First-principles data

r²SCAN predicts that the (110) surface of Ti2Co4BeSi in I41/amd has a surface energy γ of 2.51 J/m². r²SCAN predicts that GeAs in Cmcm has a mass density of 5.71 g/cm3, an atomisation energy per atom of 3.17 eV atom⁻¹ and an electronic density of states at the Fermi level N(E_F) of 0.32 per eV per atom. Experimentally, GeAs (tetragonal high-pressure phase (distorted NaCl), quenched, I4mm) has a density of 6.1 g/cm³ (X-ray density). PBEsol gives Ge₂MoTcTh in I4̄m2, No. 119 a net magnetic moment μ of 0.00 μB/atom. r²SCAN gives BaSr2Ca2Ge2N6 in C2/m a mean atomic volume of 16.9 Å3/atom. r²SCAN gives AlAsGe₂In₂Li₂ in Imm2, No. 44 a theoretical energy gap of 0.47 eV. HSE06 predicts that BiNOF6 in P-1 has a theoretical lowest direct bandgap of 4.94 eV. r²SCAN gives Co₂OSiV₃ in Fd3̄m, No. 227 a net magnetic moment μ of 0.57 μB/atom. r2SCAN+rVV10 gives Se₂TeZr in P2₁/m, No. 11 (temperature: 300) (remark: without scattering by electrons) a r2SCAN-BTE phonon thermal conductivity at room temperature, maximised over all directions of 7.28 W/m-K, a direction-averaged phonon thermal conductivity of the isotopically pure crystal at room temperature from the Boltzmann transport equation with r2SCAN of 4.36 W/m-K, an aa component of the lattice thermal conductivity tensor at room temperature (BTE with r2SCAN force constants) of 4.54 W/m-K, a lattice contribution to the thermal conductivity along b at room temperature (Boltzmann transport, r2SCAN meta-GGA) of 7.28 W/m-K and a κ_ph ∥ c (300 K, BTE, r2SCAN) of 1.12 W/m-K. r²SCAN gives Ti2O2N in C2/c a shear modulus G of 101 GPa and a Young's modulus E of 265 GPa. r²SCAN gives the (100) surface of CsZr2Ti3NbO13 in P21/m a VBM depth below vacuum of 7.01 eV. r²SCAN gives N₈TmZr₆ in Fm3̄m, No. 225 a mean atomic volume of 12.8 Å3/atom. r2SCAN+rVV10 predicts that Br₈CsIn₅O₁₂Te₄ in P1, No. 1 has a bulk elastic modulus of 26 GPa. r²SCAN gives CoHf₂MgNi₂Sb₃ in Cm, No. 8 a net magnetic moment μ of 0.00 μB/atom. r2SCAN+rVV10 predicts that Cl₄MoNi₂Se₄W in P6̄m2, No. 187 (remark: the magnetic order is undecided) has a max. atomic moment of 1.57 Bohr magnetons, a spontaneous magnetization of 0.19 T and a ferromagnetic stabilization energy relative to the lowest competing magnetic order of 0.0 meV per magnetic atom. r2SCAN+rVV10 gives AgSb₃Sn₂ in Cc, No. 9 a mean atomic volume of 33.6 Å3/atom. r2SCAN+U gives KAgV2Te2O12 in Cm a net magnetic moment μ of 0.00 μB/atom.